Calculations on ZrSnSi (C2/c) with Eliashberg theory (on r2SCAN's linear response, with PBEsol's spin-orbit correction) yield a λ⟨ω²⟩ (r2SCAN, with any SOC correction) of 165 meV² and a logarithmic average phonon frequency ω_log in r2SCAN, including any spin-orbit correction of 15.8 meV.
With r²SCAN, we obtain for TiVB4 (P6/mmm) a λ⟨ω²⟩ (r2SCAN, with any SOC correction) of 912 meV², a logarithmic average phonon frequency ω_log in r2SCAN, including any spin-orbit correction of 45.3 meV and a thermodynamic critical magnetic field at 0 K of 0 mT.
Calculations on In5Te6 (C2/m) with Eliashberg theory (on r2SCAN's linear response, with PBEsol's spin-orbit correction) yield a λ⟨ω²⟩ (r2SCAN, with any SOC correction) of 47 meV² and a logarithmically averaged phonon energy ħω_log of 8.8 meV.
With Eliashberg theory (on r2SCAN's linear response, with PBEsol's spin-orbit correction), we obtain for CaTe3Y2 (P-3m1) a λ⟨ω²⟩ (r2SCAN, with any SOC correction) of 67 meV² and a logarithmic average phonon frequency ω_log in r2SCAN, including any spin-orbit correction of 9.0 meV.
Calculations on SrMgIn3 (I-4m2) with r²SCAN yield a λ⟨ω²⟩ (r2SCAN, with any SOC correction) of 46 meV² and a logarithmic average phonon frequency ω_log in r2SCAN, including any spin-orbit correction of 8.9 meV.
With r²SCAN, we obtain for As2Dy2Ni (P63/mmc) a λ⟨ω²⟩ (r2SCAN, with any SOC correction) of 56 meV², a logarithmic average phonon frequency ω_log in r2SCAN, including any spin-orbit correction of 11.7 meV and a thermodynamic critical magnetic field at 0 K of 0 mT.
Calculations on CuNbSi (P4/nmm) with r²SCAN yield a λ⟨ω²⟩ (r2SCAN, with any SOC correction) of 88 meV² and a logarithmically averaged phonon energy ħω_log of 22.1 meV.
With Eliashberg theory (on r2SCAN's linear response, with PBEsol's spin-orbit correction), we obtain for MoPt2-type Pt2W a λ⟨ω²⟩ (r2SCAN, with any SOC correction) of 127 meV² and a logarithmically averaged phonon energy ħω_log of 14.3 meV.
Calculations on CsPt2P2 (C2/m) with Eliashberg theory (on r2SCAN's linear response, with PBEsol's spin-orbit correction) yield a λ⟨ω²⟩ (r2SCAN, with any SOC correction) of 217 meV² and a logarithmically averaged phonon energy ħω_log of 12.8 meV.
Calculations on CsHg3Bi (Cmcm) with Eliashberg theory (on r2SCAN's linear response, with PBEsol's spin-orbit correction) yield a λ⟨ω²⟩ (r2SCAN, with any SOC correction) of 20 meV² and a logarithmic average phonon frequency ω_log in r2SCAN, including any spin-orbit correction of 4.0 meV.
With r²SCAN, we obtain for CaCo2Si2 (I4/mmm) a λ⟨ω²⟩ (r2SCAN, with any SOC correction) of 183 meV² and a logarithmic average phonon frequency ω_log in r2SCAN, including any spin-orbit correction of 27.4 meV.
With r²SCAN, we obtain for MgSc2Zn3 (P-3m1) a λ⟨ω²⟩ (r2SCAN, with any SOC correction) of 129 meV² and a logarithmic average phonon frequency ω_log in r2SCAN, including any spin-orbit correction of 15.6 meV.
Calculations on NbSb (Cmcm) with Eliashberg theory (on r2SCAN's linear response, with PBEsol's spin-orbit correction) yield a λ⟨ω²⟩ (r2SCAN, with any SOC correction) of 142 meV² and a logarithmic average phonon frequency ω_log in r2SCAN, including any spin-orbit correction of 15.5 meV.
Calculations on Ni2Ga3 (P-3m1) with r²SCAN yield a λ⟨ω²⟩ (r2SCAN, with any SOC correction) of 80 meV², a logarithmic average phonon frequency ω_log in r2SCAN, including any spin-orbit correction of 18.7 meV and a clean-limit depairing current density of 0.00 MA/cm².
With r²SCAN, we obtain for B12Y (Fm-3m) a λ⟨ω²⟩ (r2SCAN, with any SOC correction) of 1097 meV² and a logarithmic average phonon frequency ω_log in r2SCAN, including any spin-orbit correction of 44.5 meV.
Calculations on GeSc3Se2 (Immm) with r²SCAN yield a λ⟨ω²⟩ (r2SCAN, with any SOC correction) of 126 meV² and a logarithmic average phonon frequency ω_log in r2SCAN, including any spin-orbit correction of 21.8 meV.